[hybrid DFT (HSE06)] RhGeO4 (Cmmm), +1% uniaxial strain parallel to [010]: density of states within about 0.2 eV of the Fermi energy = 0.323 states/eV per atom, strain-induced change in total energy = 1.661 meV/atom, uniaxial stress (tension positive) = 5.453 GPa
[DFT-PBEsol] intermetallic MnIr7 (Fm-3m) (remark: not the ground state): density of states within about 0.2 eV of the Fermi energy = 0.911 states/eV per atom, spin polarization ratio near the Fermi energy = 23.93 %, isotropic shear modulus μ (Hill approximation) = 235.7 GPa, Hill-averaged Young's modulus = 575.7 GPa, elastic tensor component C11 = 587.7 GPa, elastic tensor component C12 = 223.0 GPa
[rSCAN] V4GaGeC2 (P-6m2): density of states within about 0.2 eV of the Fermi energy = 0.501 states/eV per atom
[r2SCAN-L] Cr3Si (trichromium silicide) (Fm-3m) (remark: doubtful): density of states within about 0.2 eV of the Fermi energy = 0.494 states/eV per atom, average electron speed at the Fermi level = 2.808 10⁵ m/s, spin polarization ratio near the Fermi energy = -83.27 %, maximum local spin moment = 1.634 μB
[HSE12] YTiHfIr2 (I-4m2): density of states within about 0.2 eV of the Fermi energy = 0.679 states/eV per atom
[MS-PBEl] intermetallic PdCuZnAl (P4mm): density of states within about 0.2 eV of the Fermi energy = 0.280 states/eV per atom, average electron speed at the Fermi level = 9.937 10⁵ m/s
[hybrid DFT (HSE06)] intermetallic TiAuZn4 (P6/mmm): density of states within about 0.2 eV of the Fermi energy = 0.398 states/eV per atom
[HISS] intermetallic Li2AgSn (F-43m): density of states within about 0.2 eV of the Fermi energy = 0.231 states/eV per atom, average electron speed at the Fermi level = 11.81 10⁵ m/s
[MS-B86bl] BaSi2 (barium disilicide) (P6/mmm), (11-20)-plane biaxial strain: -3%, cell clamped out of plane: density of states within about 0.2 eV of the Fermi energy = 0.496 states/eV per atom, average electron speed at the Fermi level = 5.781 10⁵ m/s, average in-plane stress (σ_xx + σ_yy)/2 (tensile > 0) = -4.545 GPa
[HSE12s] intermetallic La2InGa3Al4 (Amm2), uniaxially strained by +1.6% along [001], zero transverse strain: density of states within about 0.2 eV of the Fermi energy = 0.445 states/eV per atom, strain-induced change in total energy = 1.963 meV/atom, uniaxial stress (tension positive) = 1.740 GPa
[hybrid DFT (HSE06)] intermetallic In3Ga (Pm-3m) (remark: doubtful: differences from other cells or methods may come from unequal k-meshes, smearings or other settings): density of states within about 0.2 eV of the Fermi energy = 0.414 states/eV per atom, average electron speed at the Fermi level = 12.59 10⁵ m/s
[DFT (LDA)] La3CAs (Pm-3m), in the La3CSb lattice: density of states within about 0.2 eV of the Fermi energy = 0.685 states/eV per atom
[revTPSS] intermetallic Mo3Cu2Al3 (P3m1), in the Ta3Cu2Al3 lattice: density of states within about 0.2 eV of the Fermi energy = 0.690 states/eV per atom
[WC] Pt4Si3Ge (Pm), -3% uniaxial strain parallel to [001]: density of states within about 0.2 eV of the Fermi energy = 0.238 states/eV per atom
[r2SCAN+rVV10] Ta2CrFe (Fm-3m), +1% biaxial strain in the (001) plane: density of states within about 0.2 eV of the Fermi energy = 0.303 states/eV per atom, average electron speed at the Fermi level = 3.984 10⁵ m/s, strain-induced change in total energy = 4.749 meV/atom, average in-plane stress (σ_xx + σ_yy)/2 (tensile > 0) = 5.329 GPa
[MGGAC] intermetallic Co2Ni3Ag (P4/mmm), (001)-plane biaxial strain: -1.5%: density of states within about 0.2 eV of the Fermi energy = 0.838 states/eV per atom, spin polarization ratio near the Fermi energy = -68.22 %, maximum local spin moment = 2.022 μB
[DFT (r2SCAN)] In2GeSTe2 (P3m1): density of states within about 0.2 eV of the Fermi energy = 0.257 states/eV per atom
[vdW-DF-cx] intermetallic SrAg2Cu (R3m): density of states within about 0.2 eV of the Fermi energy = 0.376 states/eV per atom, average electron speed at the Fermi level = 7.736 10⁵ m/s
[r2SCAN+rVV10] Ti2SSeTe2 (P3m1): density of states within about 0.2 eV of the Fermi energy = 0.393 states/eV per atom
[DFT (r2SCAN)] ytterbium palladium silicide YbPd2Si2 (I4/mmm) (remark: doubtful: the average over energy may be far from the value at the Fermi level itself, and can even change the other way): density of states within about 0.2 eV of the Fermi energy = 1.550 states/eV per atom
[DFT (LDA)] MgPSe (Pmn2_1): density of states within about 0.2 eV of the Fermi energy = 0.357 states/eV per atom
[r2SCAN+D3(BJ)-ATM] intermetallic V2Al (Cmcm), (010)-plane biaxial strain: +1%: density of states within about 0.2 eV of the Fermi energy = 0.837 states/eV per atom, strain-induced change in total energy = 1.637 meV/atom, average in-plane stress (σ_xx + σ_yy)/2 (tensile > 0) = 1.806 GPa
[DFT (r2SCAN)] TiCo2Pt (P4/mmm), -1.5% biaxial strain in the (001) plane (remark: doubtful): density of states within about 0.2 eV of the Fermi energy = 0.489 states/eV per atom, average electron speed at the Fermi level = 3.217 10⁵ m/s, spin polarization ratio near the Fermi energy = -89.26 %, maximum local spin moment = 1.412 μB, strain-induced change in total energy = 6.730 meV/atom, average in-plane stress (σ_xx + σ_yy)/2 (tensile > 0) = -5.719 GPa
[DFT-PBEsol] Cu3AsS4 (P-43m), +1% uniaxial strain along [110]: density of states within about 0.2 eV of the Fermi energy = 0.315 states/eV per atom, strain-induced change in total energy = 0.425 meV/atom, uniaxial stress (tension positive) = 0.770 GPa